According to r2SCAN+rVV10, C7H5ClN4 in P-1 has an average Bader volume of C of 9.8 Å^3, an average Bader volume of H of 6.0 Å^3, an average Bader volume of N of 12.8 Å^3 and an average Bader volume of Cl of 31.0 Å^3.

According to r2SCAN+rVV10 shifted to the HSE06 gap, RbCaScCl6 in P-31c has an ordinary refractive index at 589 nm of 1.67 and an index of refraction along c at a wavelength of 589 nm of 1.65.

According to r²SCAN, Sr3Pd4Sn4 in Immm has a N(EF) of 0.46 per eV per atom.

According to r2SCAN+U, Fr2UCl6 in P-3m1 has a magnetic moment per atom of 0.22 μ_B/atom.

According to r²SCAN, Ca3Mg7Pt4 in C2/m has a real part of the dielectric function at 633 nm of -13 and an imaginary dielectric function ε2(633 nm) of 15.

At the r²SCAN level, DyS2 in P4/nmm shows an occupation n_5d per Dy atom of 1.9, an occupation n_3p per S atom of 4.5 and a band center ε_3p − EF of occupied S states of -3.48 eV.

At the r²SCAN level, La2PdPt3Sb4 in P-4m2 shows a ρ of 10.5 g/cm3.

According to r²SCAN, ScRuPtIn in F-43m has a ΔEf of -0.75 eV atom⁻¹.

According to r²SCAN, LiBC4O8 in Pnma has a calculated Eg^dir of 3.95 eV.

At the r2SCAN+rVV10 level, Y8InSb3Te4 in R-3m shows an interband ε2 at 3 eV of 8.6 and an interband ε2 at 5 eV of 9.2.

According to HSE06, Na3TaS4 in Fdd2 has a calculated energy gap of 3.62 eV.

At the r²SCAN level, CaPd2F11 in I4/mcm shows a plasma energy of 0.76 eV, a root mean square (RMS) electron velocity on the Fermi surface of 0.64 ×10⁵ m/s, a product of resistivity and mean free path of 60.0 ×10⁻¹⁶ Ω m², a smallest principal plasma frequency of 0.48 eV, a highest plasma frequency ωp in any direction of 0.86 eV and a resistivity–mean free path product along the best axis of 47.8 ×10⁻¹⁶ Ω m².

According to HSE06, Fr2NaPbF6 in Fm-3m has a calculated Eg^dir of 1.52 eV and a calculated energy gap including spin-orbit interaction of 1.26 eV.

According to r²SCAN, NbFeIrAl in F-43m has a N(EF) of 0.30 per eV per atom.

At the r2SCAN+rVV10 level, NiPd2Se6 in C2/m shows an unscreened free-carrier plasma energy ħω_p of 2.34 eV, a lowest of the three principal unscreened plasma energies of 2.23 eV, a lowest plasmon frequency of 19.82 eV, a solar absorptance of an opaque sample of 47 %, a T_lum (film thickness 10 nm) of 20 % and a spectral width of the indefinite-permittivity range of 0.00 eV.

According to r²SCAN, AgPdTeO6 in P-31c has a N(EF) of 0.32 per eV per atom.